Calculated properties

ordered Hf0.5Zr0.5O2 [Pc], Va_O–Y_Hf, polar orthorhombic phase, Hf and Zr in alternate (001) planes, charge 0, spin 1/2, on the O site with 2 Hf and 1 Zr at a mean 2.11 Å, about C1 symmetry, nucleus: Hf with 6 O at 2.02 to 2.22 Å, 3.6 Å from the atom with the most spin by r2SCAN on HSE06 geometries (remark: the isotropic part lacks core polarization) => A_iso(¹⁷⁷Hf) 54.3 MHz, ¹⁷⁷Hf anisotropic hyperfine parameter b (A∥ = a + 2b) 7.74 MHz
reaction Ni(dmap)* → Ni(CH3N(CH3)CH2C(CH3)O)* + H* on Al-terminated NiAl(100), dmap: 1-dimethylamino-2-propoxide by rev-vdW-DF2 (remark: this method puts whole depositions too far uphill) => ΔE_rxn (species adsorbed separately) 0.26 eV
(0001) surface of LaF3, reaction La(PEt3)* + 3 F* → La vacancy + LaF3(PEt3)(g) at a top La atom (originally bonded to 9 F), periodic surface cell, 1.33 nm² in area by RPBE//r2SCAN+rVV10 (remark: not checked against measurements) => desorption energy (E_des) of the etch product 2.24 eV
additional Ar atom in a-MoN, average over simulation cells by r2SCAN on a learned potential's geometries (remark: a learned potential made the glass; too high, as those sites weren't relaxed in DFT) => median of E_site − E_min over the other sites 4.86 eV